{"compound": "pre-reaction complex of the gas-phase protolysis Sn(NH2)3Cl + NH3 → Sn(NH2)4 + HCl", "system": "in the singlet electronic state", "method": "ωB97M-V//ωB97X-D3(BJ)", "remark": "not checked against measurements", "H_rel (298 K, separated reactants as zero) [kJ/mol]": -29.0}
{"compound": "SiO2 layer on Si0.75Ge0.25(110) strained to match silicon in-plane", "system": "Si dangling bond (backed by three Si, a centre of the Pb family) near the interface, 0.7 Å into the Si0.75Ge0.25 from interface 2, total charge 0, reaction: Si• + H2 → Si-H + H", "method": "LC-ωPBE", "remark": "one path at one site in one model; the same calculation in HSE06 missed its lab check", "ΔE_rxn (separated reactants → separated products) [eV]": 1.03}